First-principles data

r2SCAN meta-GGA run on platinum gallium arsenide Pt₈Ga₂As (P4/mmm) finished: Pt-5d N(EF) per eV per Pt atom = 0.59, Ga-4s N(EF) per eV per Ga atom = 0.062, Ga-4p N(EF) per eV per Ga atom = 0.063, As-4s N(EF) per eV per As atom = 0.005, As-4p N(EF) per eV per As atom = 0.091
r2SCAN meta-GGA run on Ca-Mg-Zn compound Ca₂MgZn₂ (Cmmm) finished: Ca-3d N(EF) per eV per Ca atom = 0.72, Zn-3d N(EF) per eV per Zn atom = 0.005
r2SCAN meta-GGA run on Ag-Au-In compound AgAu₄In (C2/m) finished: Ag-4d N(EF) per eV per Ag atom = 0.050, Au-5d N(EF) per eV per Au atom = 0.082, In-5s N(EF) per eV per In atom = 0.16, In-5p N(EF) per eV per In atom = 0.38
r2SCAN meta-GGA run on calcium indium germanide Ca₄In₃Ge (P4/mmm) finished: Ca-3d N(EF) per eV per Ca atom = 0.28, In-5s N(EF) per eV per In atom = 0.050, In-5p N(EF) per eV per In atom = 0.47, Ge-4s N(EF) per eV per Ge atom = 0.040, Ge-4p N(EF) per eV per Ge atom = 0.55
r2SCAN meta-GGA run on Nb-Mn-Ni compound NbMnNi₁₄ (P4/mmm) finished: Nb-4d N(EF) per eV per Nb atom = 0.57, Mn-3d N(EF) per eV per Mn atom = 0.36, Ni-3d N(EF) per eV per Ni atom = 1.10
r2SCAN meta-GGA run on Zr8Al2C3N3 (P-3m1) finished: Zr-4d N(EF) per eV per Zr atom = 0.45, Al-3p N(EF) per eV per Al atom = 0.18, C-2p N(EF) per eV per C atom = 0.046, N-2p N(EF) per eV per N atom = 0.056
r2SCAN meta-GGA run on dysprosium platinum silicide DyPt₂Si₂ (P4/nmm) finished: Dy-5d N(EF) per eV per Dy atom = 0.63, Pt-5d N(EF) per eV per Pt atom = 0.33, Si-3p N(EF) per eV per Si atom = 0.32
r2SCAN meta-GGA run on Sc-Zr-Pd-Zn compound ScZrPdZn (P4mm) finished: Sc-3d N(EF) per eV per Sc atom = 0.69, Zr-4d N(EF) per eV per Zr atom = 1.07, Pd-4d N(EF) per eV per Pd atom = 0.18, Zn-3d N(EF) per eV per Zn atom = 0.009
r2SCAN meta-GGA run on zirconium rhodium antimonide Zr₂Rh₅Sb (Pbam) finished: Zr-4d N(EF) per eV per Zr atom = 0.019, Rh-4d N(EF) per eV per Rh atom = 0.052, Sb-5s N(EF) per eV per Sb atom = 0.005, Sb-5p N(EF) per eV per Sb atom = 0.022
r2SCAN meta-GGA run on calcium aluminum silicide Ca₂Al₃Si (R3̄m) finished: Ca-3d N(EF) per eV per Ca atom = 0.35, Al-3p N(EF) per eV per Al atom = 0.30, Si-3p N(EF) per eV per Si atom = 0.31
r2SCAN meta-GGA run on Ni7Ge2Si (I4/mmm) finished: Ni-3d N(EF) per eV per Ni atom = 0.42, Ge-4s N(EF) per eV per Ge atom = 0.059, Ge-4p N(EF) per eV per Ge atom = 0.30, Si-3p N(EF) per eV per Si atom = 0.24
r2SCAN meta-GGA run on zirconium manganese silicide ZrMnSi₂ (Pbam) finished: Zr-4d N(EF) per eV per Zr atom = 0.44, Mn-3d N(EF) per eV per Mn atom = 0.58, Si-3p N(EF) per eV per Si atom = 0.11
r2SCAN meta-GGA run on CuInSeS (R3m) finished: Cu-3d N(EF) per eV per Cu atom = 0.23, In-5s N(EF) per eV per In atom = 0.051, In-5p N(EF) per eV per In atom = 0.025, Se-4p N(EF) per eV per Se atom = 0.28, S-3p N(EF) per eV per S atom = 0.038
r2SCAN meta-GGA run on Ni₃VSe₂S₂ (Cmm2) finished: Ni-3d N(EF) per eV per Ni atom = 0.60, V-3d N(EF) per eV per V atom = 0.25, Se-4p N(EF) per eV per Se atom = 0.16, S-3p N(EF) per eV per S atom = 0.13
r2SCAN meta-GGA run on NaPdTeO₆ (P3̄1c) finished: Pd-4d N(EF) per eV per Pd atom = 0.97, Te-5s N(EF) per eV per Te atom = 0.005, Te-5p N(EF) per eV per Te atom = 0.025, O-2p N(EF) per eV per O atom = 0.57
r2SCAN meta-GGA run on niobium manganese carbide Nb₃Mn₃C (I4₁md) finished: Nb-4d N(EF) per eV per Nb atom = 0.49, Mn-3d N(EF) per eV per Mn atom = 0.35, C-2p N(EF) per eV per C atom = 0.084
r2SCAN meta-GGA run on Ti-Mo-Ir compound TiMoIr₆ (P6̄m2) finished: Ti-3d N(EF) per eV per Ti atom = 0.17, Mo-4d N(EF) per eV per Mo atom = 0.49, Ir-5d N(EF) per eV per Ir atom = 0.41
r2SCAN meta-GGA run on Sr-Au-Sn compound Sr₂Au₃Sn (Pmm2) finished: Sr-4d N(EF) per eV per Sr atom = 0.32, Au-5d N(EF) per eV per Au atom = 0.049, Sn-5s N(EF) per eV per Sn atom = 0.042, Sn-5p N(EF) per eV per Sn atom = 0.55
r2SCAN meta-GGA run on HfTi3In4 (Pmma) finished: Hf-5d N(EF) per eV per Hf atom = 0.86, Ti-3d N(EF) per eV per Ti atom = 1.02, In-5s N(EF) per eV per In atom = 0.015, In-5p N(EF) per eV per In atom = 0.15
r2SCAN meta-GGA run on Sr8NiIn2 (C2/m) finished: Sr-4d N(EF) per eV per Sr atom = 0.48, Ni-3d N(EF) per eV per Ni atom = 0.084, In-5s N(EF) per eV per In atom = 0.020, In-5p N(EF) per eV per In atom = 0.84
r2SCAN meta-GGA run on Pd8In2Al (Immm) finished: Pd-4d N(EF) per eV per Pd atom = 0.19, In-5s N(EF) per eV per In atom = 0.063, In-5p N(EF) per eV per In atom = 0.33, Al-3p N(EF) per eV per Al atom = 0.32
r2SCAN meta-GGA run on Mn-Pd-Pt compound Mn₂PdPt₃ (Pmc2₁) finished: Mn-3d N(EF) per eV per Mn atom = 0.14, Pd-4d N(EF) per eV per Pd atom = 0.36, Pt-5d N(EF) per eV per Pt atom = 0.48
r2SCAN meta-GGA run on Mo2Zn2Al7 (C2/m) finished: Mo-4d N(EF) per eV per Mo atom = 0.97, Zn-3d N(EF) per eV per Zn atom = 0.018, Al-3p N(EF) per eV per Al atom = 0.22
r2SCAN meta-GGA run on lanthanum niobium manganese germanide LaNbMnGe₂ (I4̄m2) finished: La-5d N(EF) per eV per La atom = 0.39, La-4f N(EF) per eV per La atom = 0.062, Nb-4d N(EF) per eV per Nb atom = 1.07, Mn-3d N(EF) per eV per Mn atom = 0.50, Ge-4s N(EF) per eV per Ge atom = 0.010, Ge-4p N(EF) per eV per Ge atom = 0.17
r2SCAN meta-GGA run on Y-Zn-Ga compound Y₂ZnGa₉ (P4/mmm) finished: Y-4d N(EF) per eV per Y atom = 0.39, Zn-3d N(EF) per eV per Zn atom = 0.012, Ga-4s N(EF) per eV per Ga atom = 0.082, Ga-4p N(EF) per eV per Ga atom = 0.21
r2SCAN meta-GGA run on Zr-Ti-V compound ZrTiV₄ (I4̄m2) finished: Zr-4d N(EF) per eV per Zr atom = 1.08, Ti-3d N(EF) per eV per Ti atom = 1.92, V-3d N(EF) per eV per V atom = 1.34
r2SCAN meta-GGA run on Th-Zn compound ThZn₂ (P6/mmm) finished: Th-6d N(EF) per eV per Th atom = 1.77, Th-5f N(EF) per eV per Th atom = 0.41, Zn-3d N(EF) per eV per Zn atom = 0.022
r2SCAN meta-GGA run on Y6Pd2Ag (Immm) finished: Y-4d N(EF) per eV per Y atom = 1.12, Pd-4d N(EF) per eV per Pd atom = 0.10, Ag-4d N(EF) per eV per Ag atom = 0.082
r2SCAN meta-GGA run on Sc4AsTe2S (P2/m) finished: Sc-3d N(EF) per eV per Sc atom = 0.81, As-4s N(EF) per eV per As atom = 0.005, As-4p N(EF) per eV per As atom = 0.049, Te-5s N(EF) per eV per Te atom = 0.005, Te-5p N(EF) per eV per Te atom = 0.079, S-3p N(EF) per eV per S atom = 0.031
r2SCAN meta-GGA run on potassium copper arsenide KCu₄As₂ (R3̄m) finished: Cu-3d N(EF) per eV per Cu atom = 0.17, As-4s N(EF) per eV per As atom = 0.018, As-4p N(EF) per eV per As atom = 0.53
r2SCAN meta-GGA run on Nb-Pd-Pt compound Nb₅PdPt₄ (P4/mmm) finished: Nb-4d N(EF) per eV per Nb atom = 0.77, Pd-4d N(EF) per eV per Pd atom = 0.28, Pt-5d N(EF) per eV per Pt atom = 0.34
r2SCAN meta-GGA run on Co-Pt compound Co₃Pt (I4/mmm) finished: Co-3d N(EF) per eV per Co atom = 0.84, Pt-5d N(EF) per eV per Pt atom = 0.29